Calculated properties

Task: estimate the r2SCAN with HSE06 band edges result for the point defect N_S in Al2CS [No. 115] (in the growth that favours it most) (remark: further charges may be stable).
Answer: formation energy (charge 0, Fermi level at VBM) 2.77 eV and formation energy (charge -1, Fermi level at VBM) 3.13 eV

Task: estimate the r2SCAN with HSE06 band edges result for the point defect La_Ca in Ca3Ga2P4 [No. 15] (site 8f at 0.12 0.37 0.98, in the growth that favours it most).
Answer: formation energy (charge +1, Fermi level at VBM) 0.04 eV

Task: estimate the r2SCAN with HSE06 band edges result for Cr on Li's site in LiH [Fm-3m] (in the growth that favours it most).
Answer: formation energy (charge +5, Fermi level at VBM) -4.38 eV, formation energy (charge +4, Fermi level at VBM) -4.22 eV, formation energy (charge +3, Fermi level at VBM) -3.77 eV, formation energy (charge +2, Fermi level at VBM) -3.55 eV, formation energy (charge +1, Fermi level at VBM) -1.23 eV and formation energy (charge 0, Fermi level at VBM) 1.86 eV

Q: What does r2SCAN with HSE06 band edges give for V on Ba's site in Ba2Si [Pnma] (site 4c at 0.15 0.25 0.58, in the growth that favours it most)?
A: The formation energy (charge +3, Fermi level at VBM) is 2.02 eV, the formation energy (charge +2, Fermi level at VBM) is 2.05 eV, the formation energy (charge +1, Fermi level at VBM) is 2.14 eV, the formation energy (charge 0, Fermi level at VBM) is 2.36 eV and the formation energy (charge -1, Fermi level at VBM) is 2.84 eV.

Q: What does r2SCAN with HSE06 band edges give for the point defect Pd_i in PdTiO4 [No. 109] (in equilibrium with the phases into which the crystal would decompose) (remark: further charges may be stable)?
A: The formation energy (charge +4, Fermi level at VBM) is -2.87 eV and the formation energy (charge +3, Fermi level at VBM) is -1.43 eV.

Task: estimate the r2SCAN+rVV10 with HSE06 band edges result for Cd on Al's site in AgCd2AlTe4 [I-42m] (in the growth that favours it most).
Answer: formation energy (charge 0, Fermi level at VBM) 0.99 eV and formation energy (charge -1, Fermi level at VBM) 1.13 eV

Task: estimate the r2SCAN with HSE06 band edges result for Al on Mg's site in MgBeSi2P4 [I-4] (in the growth that favours it most).
Answer: formation energy (charge +1, Fermi level at VBM) -1.56 eV and formation energy (charge 0, Fermi level at VBM) 0.36 eV

Q: What does r2SCAN+rVV10 with HSE06 band edges give for the point defect Sb_As in ZnSnSbAs [No. 9] (in the growth that favours it most)?
A: The formation energy (charge +1, Fermi level at VBM) is 0.67 eV and the formation energy (charge 0, Fermi level at VBM) is 0.12 eV.

Task: estimate the r2SCAN+rVV10 with HSE06 band edges result for the point defect V_Mg in ordered Mg0.2Cd0.8S [No. 160] (in the growth that favours it most) (remark: further charges may be stable).
Answer: formation energy (charge +2, Fermi level at VBM) 1.47 eV, formation energy (charge 0, Fermi level at VBM) 2.79 eV, formation energy (charge -1, Fermi level at VBM) 3.32 eV and formation energy (charge -2, Fermi level at VBM) 4.62 eV

Task: estimate the r2SCAN with HSE06 band edges result for the point defect Ge_Ca in CaGeO3 [No. 88] (site 8c at 0 0 0, in the growth that favours it most).
Answer: formation energy (charge +2, Fermi level at VBM) -5.78 eV and formation energy (charge 0, Fermi level at VBM) 1.56 eV

Task: estimate the r2SCAN+rVV10 with HSE06 band edges result for Se on Ga's site in BaGa2Se4 [Cccm] (in the growth that favours it most).
Answer: formation energy (charge +3, Fermi level at VBM) 0.71 eV, formation energy (charge +2, Fermi level at VBM) 0.64 eV, formation energy (charge +1, Fermi level at VBM) 0.53 eV, formation energy (charge 0, Fermi level at VBM) 1.58 eV, formation energy (charge -1, Fermi level at VBM) 3.07 eV and formation energy (charge -2, Fermi level at VBM) 5.25 eV

Task: estimate the r2SCAN with HSE06 band edges result for Rb on Sm's site in RbSmO2 [R-3m] (in the growth that favours it most) (remark: further charges may be stable).
Answer: formation energy (charge -1, Fermi level at VBM) 3.50 eV and formation energy (charge -2, Fermi level at VBM) 5.05 eV